Calculated properties

With optB88-vdW//rev-vdW-DF2, we obtain for the SiCl2SiCl3–Cl bond-breaking step Si2Cl6* → SiCl2SiCl3* + Cl* on Si-terminated C54-TiSi2(111) with 8.8 Cl nm⁻² preadsorbed (simulation cell of 1.36 nm² in the surface plane) (remark: the same calculation in rev-vdW-DF2 missed its lab check on clean surfaces' barriers; the surface itself rearranges; the layer rearranges into a lower form than its reference; the layer has a lower arrangement that the search missed; counts from the reactant's rearranged layer; the search may have missed a lower arrangement of the layer; may include a further rebuilding of the surface) an energy barrier for the surface reaction from the adsorbed initial state of 1.93 eV.
Calculations on the band of the O-H stretch of weakly hydrogen-bonded OH bonded to Si (the higher in wavenumber of 2 such; one mode per cell) at the reacting site after the step O-SiMe3* + MoO2Cl2 → O-MoO2Cl* + SiMe3Cl (earlier: SiMe3(NMe2) binds at O-H and loses NMe2 as HNMe2) on α-cristobalite SiO2(101) with a single-silanol density of 4.9 nm⁻² (lateral cell size 1.6 nm²) with DFT (PBEsol) (remark: such values missed their lab check in r2SCAN+rVV10; the product may have lower forms) yield a harmonic normal-mode frequency of 3594 cm^-1.
Calculations on Zn2SnO4 (P4122) with Zr at 3.12% of the Zn positions and a dopant density of 7.7×10^20 cm^-3 (neutral dopant in a periodic supercell, site coordinated by 6 O, undoped r2SCAN lattice parameters, site symmetry 2, without SOC) with LAK on r2SCAN geometries (remark: the same calculation in HSE06 missed its lab check; another form is close in energy, and other methods may prefer it) yield a computed change in the gap between the host-like VBM and CBM on doping of -0.024 eV.
Calculations on a Ga atom (bonded to 5 O; 3.58 Å from the defect) at an O vacancy holding one H (charge -1; as H on metal; the missing O was bonded to 1 In, 2 Ga and 1 Zn; nearest metals Zn at 2.1 Å, In at 2.2 Å, Ga at 2.2 Å, Ga at 2.8 Å and Zn at 3.1 Å) in amorphous InGaZnO_x (In/Ga/Zn molar ratio 1/4/1) with r2SCAN meta-GGA (remark: such values missed their lab check; a learned potential made the glass; it may ionize in a larger cell; metals trap two of the electrons, and in HSE06 such forms are almost never as stable as charge +1) yield a ⁷¹Ga C_Q of -11.1 MHz and an asymmetry parameter η of the electric field gradient tensor of 0.58.
With DD-PBE0 on HSE06 geometries, we obtain for arsenic-site carbon paired with a gallium-on-arsenic antisite in zinc-blende GaAs (charge 0, spin 1/2, about Cs symmetry, nucleus: Ga with 4 As at 2.45 to 2.46 Å, 6.17 Å from the atom with the most spin, mean of 2 alike) (remark: probably depends on the cell's size) a ∫(ρ↑ − ρ↓) dV over the atom's Voronoi cell of 0.017 electrons.
Calculations on interstitial O near the interface of amorphous HfO2 on amorphous Al2O3 (1.8 Å into the amorphous HfO2 from interface 1, bonded to 2 Al + 1 O at charge +2, bonded to 4 Al at charge -2) with HSE06 hybrid DFT (remark: one site in one model; its depth differs with its charge) yield a total spin moment in charge state -2 of 0.00 μ_B, an O–Al bond length, the shortest bond of the O atom, in charge state -2 of 1.790 Å and an atomic charge of O in the intrinsic atomic orbital basis, charge state -2 of -0.90 e.
Calculations on aluminum-site rhenium in wurtzite AlN (charge +3, spin 1/2, about Cs symmetry, nucleus: Al with 4 N at 1.84 to 2.06 Å, 3.12 Å from the atom with the most spin, mean of 2 alike) with r2SCAN on HSE06 geometries yield a ²⁷Al nuclear quadrupole coupling constant (NQCC) of 16.5 MHz and a ∫(ρ↑ − ρ↓) dV over the atom's Voronoi cell of 0.003 electrons.
Calculations on an In atom (bonded to 5 O; 3.95 Å from the defect) at an O vacancy (charge +2; the missing O was bonded to 3 In and 1 Zn; nearest metals In at 2.0 Å, Zn at 2.2 Å, In at 2.2 Å, In at 2.9 Å and Zn at 3.1 Å) in amorphous InGaZnO_x (In/Ga/Zn molar ratio 10/1/1) with HSE06 on r2SCAN geometries (remark: such values missed their lab check, which had only other elements; a learned potential made the glass; includes a lasting rearrangement of the glass) yield a QCC C_Q for In-115 of -354 MHz.
Calculations on a Si atom (bonded to N and 3 C) of intact adsorbed SiMe3(NMe2) on pristine InP (110) facet (adsorption density 0.68 nm⁻²) with PBEsol ΔSCF on r2SCAN+rVV10 geometries (remark: not checked against measurements) yield a ΔBE(Si 2p3/2) vs. Si bonded to N and 3 C in Me3SiNMe2(g) of 0.17 eV.
Calculations on indium on a lattice site paired with chromium in an interstitial position in diamond cubic Si (Fd-3m) (charge 0, spin 5/2, about C3v symmetry, nucleus: Si with 4 Si at 2.35 to 2.42 Å and 1 Cr at 2.74 Å, 2.74 Å from the atom with the most spin, mean of 3 alike) with r2SCAN on HSE06 geometries yield a ∫(ρ↑ − ρ↓) dV over the atom's Voronoi cell of 0.063 electrons.
With r2SCAN on HSE06 geometries, we obtain for Sn on C's site next to a vacancy of C in C (Fd-3m) (charge +1, spin 1/2, about C2h symmetry, nucleus: C with 4 C at 1.54 to 1.55 Å, 2.41 Å from the atom with the most spin, mean of 2 alike) (remark: in a test radical the isotropic part was over 25% off the all-electron value) an A_iso(¹³C) of 13.8 MHz and an anisotropic ¹³C HFC A_aniso (A∥ = A_iso + 2A_aniso) of 2.67 MHz.
With LC-ωPBE-D3(BJ)/SMD//B3LYP-D4, we obtain for the aqueous cleavage of the Si-N bond of SiF2-NH in the ring SiF2NH(SiH2NH)3 (a cluster model of silicon nitride) by HF2⁻ (3 further explicit waters, etchant at 1 mol/L, an alternative to the lowest path found, associative path) (remark: this method missed its lab check; ωB97M-V's Si-N barriers are far below those from measured etch rates) a Gibbs free energy of activation ΔG‡ at 25 °C for the greatest climb from the reactants or any previously reached minimum of 37.2 kJ mol⁻¹.
Calculations on an O atom (bonded to 2 In and 2 Zn; 2.59 Å from the defect) at an O vacancy (charge 0; the missing O was bonded to 2 In and 2 Zn; nearest metals In at 1.6 Å, In at 1.8 Å, Zn at 2.3 Å, Zn at 2.5 Å and Zn at 3.2 Å) in amorphous InGaZnO_x (In/Ga/Zn molar ratio 3/1/1) with HSE06 on r2SCAN geometries (remark: such values missed their lab check; a learned potential made the glass; includes a lasting rearrangement of the glass) yield an oxygen-17 quadrupolar coupling C_Q of -2.08 MHz.
With LAK with a full core hole on r2SCAN geometries, we obtain for an O atom (neighbours Zn at 1.95 Å (which has 4 O), Zn at 1.96 Å (4 O), Ga at 1.98 Å (5 O), Zn at 2.09 Å (5 O)) in amorphous InGaZnO_x (In/Ga/Zn molar ratio 2/1/3) (melt-quench model no. 7, without defects, 1 eV smearing, energy calibration from the experimental ZnO peak position) (remark: such values missed their lab check; a learned potential made the glass) an oxygen K-edge absorption peak energy (5th of 6 peaks) of 542.0 eV and an oxygen K-edge absorption peak energy (6th of 6 peaks) of 543.5 eV.
With r2SCAN meta-GGA, we obtain for the bound F–vacancy pair, with the vacancy on the Zr site, in ZrB2 (P6/mmm) (remark: not checked against measurements) a log10 of the vacancy concentration per host atom required to trap 50% of the F at 100 °C of -43.1, a log10 of the vacancy concentration per host atom required to trap 50% of the F at 400 °C of -24.6 and a log10 of the vacancy concentration per host atom required to trap 50% of the F at 800 °C of -16.0.
With optB86b-vdW, we obtain for a bilayer of GaSe-type Ga2SeTe (Te-Ga-Ga-Se from the bottom) on ZrSe2 sliding from AbC AccA to AbC BaaB stacking (sites lettered from the bottom, anions in capitals, strained to a common lattice) (remark: not checked against measurements; rough, as the gap is nearly or fully closed; sensitive to the choice of valence shells) an interlayer binding energy (in AbC AccA stacking) of 21.71 meV/Å², a sliding energy barrier per cell from AbC AccA stacking of 28.90 meV per unit cell, a ΔE_slide/A out of AbC AccA stacking of 2.253 meV Å⁻², a per-cell sliding energy barrier out of AbC BaaB stacking of 5.79 meV per unit cell and a critical interlayer shear stress to slide out of AbC AccA stacking of 416 MPa.